DFT results

C10H9ClO2 in P-1 / r2SCAN+rVV10 / shear elastic modulus 5.8 GPa / Young's modulus (Y) 15.4 GPa / Poisson's ratio 0.32 / mass density 1.53 g/cc / modulus of hydrostatic compression 12.3 GPa / universal elastic anisotropy index 7.2